* rhombohedral alumina (Al2O3) in R3m, (11-20) surface plane: r2SCAN surface energy γ 1.69 J/m2 [lab value: Al2O3 (phase not stated): mean surface energy 0.905 J/m² (face)]